DFT results

## Al–N bond cleavage by aqueous HF in [Al(OH)₃–NH₂]⁻ (a cluster model of AlN in alkaline solution), plus 3 explicit H2O, etchant conc. 1 M, route beginning with attachment of the incoming group to the metal
DLPNO-CCSD(T)/CBS//B3LYP-D4 plus ωB97M-V/SMD solvation results
remark: this method missed its lab check; the change with temperature is unreliable; the metal has fewer neighbors than in many solids, so may react far more easily than its film; the metal may hold too few waters; ωB97M-V's barriers on metals are below measured ones
common logarithm of the transition-state theory (TST) rate per bond per second in 1 molar etchant at 80 °C: 11.7

## aqueous-phase scission of the molybdenum–oxygen bond in MoO₂(OH)-OMoO₂OH (a molecular model for MoO₃) by H₂O₂ (whose oxygen–oxygen bond stays intact), plus 3 explicit H2O, etchant conc. 1 M, route beginning with attachment of the incoming group to the metal
r²SCAN-D4/SMD//B3LYP-D4 results
remark: this method missed its lab check; the change with temperature is unreliable; the metal has fewer neighbors than in many solids, so may react far more easily than its film; the metal may hold too few waters; ωB97M-V's barriers on metals are below measured ones; forms with a further bridge, which can be much lower, were left out
common logarithm of the transition-state theory (TST) rate per bond per second in 1 molar etchant at 80 °C: 7.4

## aqueous cleavage of the P-O bond of [PH(O)2-OCH2CH3]⁻ by OH⁻, associative pathway, 3 additional explicit waters, etchant concentration 1 mol/L
ωB97M-V/C-PCM//B3LYP-D4 results
remark: this method missed its lab check; the change with temperature is unreliable; continuum solvation is poor at so high a charge
common logarithm of the transition-state theory (TST) rate per bond per second in 1 molar etchant at 80 °C: -7.7

## Si(NH₂)₂(OH)-NHSiH₃ + H₃O⁺ acid hydrolysis reaction in water (Si–N cleavage, silicon nitride cluster model), associative pathway, 3 additional explicit waters, etchant concentration 1 mol/L
DLPNO-CCSD(T)/CBS//B3LYP-D4 plus ωB97M-V/SMD solvation results
remark: this method missed its lab check; the change with temperature is unreliable; probably overstates the barrier, as another protonated group would leave first; ωB97M-V's Si-N barriers are far below those from measured etch rates
common logarithm of the transition-state theory (TST) rate per bond per second in 1 molar etchant at 80 °C: 2.4
common logarithm of the transition-state theory (TST) rate per bond per second in 1 molar etchant at 160 °C: 4.1

## the aqueous cleavage of the Si-Si bond of SiH2(OH)-SiH(SiH3)2 (a cluster model of silicon) by F⁻, 3 further explicit waters, etchant at 1 mol/L, associative path
ωB97M-V/C-PCM//B3LYP-D4 results
remark: this method missed its lab check; the change with temperature is unreliable
common logarithm of the transition-state theory (TST) rate per bond per second in 1 molar etchant at 80 °C: 5.9

## aqueous germanium–germanium bond oxidation in the Ge(OH)₃–GeH₃ cluster model of Ge with peracetic acid as the oxidant, stepwise oxidative pathway, 1 M etchant, 3 added explicit waters
r²SCAN-D4/SMD//B3LYP-D4 results
remark: this method missed its lab check; the change with temperature is unreliable; ωB97M-V's barriers for Ge and SiGe are far above those from measured etch rates
common logarithm of the transition-state theory (TST) rate per bond per second in 1 molar etchant at 80 °C: 1.4

## F⁻-promoted Si–O bond hydrolysis of the SiO₂ cluster model Si(OSiH₃)(OH)₂-OSiH₃ in water, associative pathway, 3 additional explicit waters, etchant concentration 1 mol/L
PBE0-D3(BJ)/SMD//B3LYP-D4 results
remark: this method missed its lab check; the change with temperature is unreliable
common logarithm of the transition-state theory (TST) rate per bond per second in 1 molar etchant at 80 °C: 0.0

## breaking of the Si–Br bond in SiH₃-Br by aqueous OH⁻, microsolvated by 3 additional H2O, c(etchant) = 1 mol/L, direct path without an adduct
LC-ωPBE-D3(BJ)/SMD//B3LYP-D4 results
remark: this method missed its lab check; the change with temperature is unreliable; rough, as its top isn't a saddle
common logarithm of the transition-state theory (TST) rate per bond per second in 1 molar etchant at 80 °C: 7.1